Simulation summary

## the reaction CH3OH* → CH3* + OH* on Si/Ti-terminated Ti5Si3(0001)
rev-vdW-DF2 results
remark: not checked against measurements; the program warned about an electronic state
reaction energy (each species adsorbed separately): -3.23 eV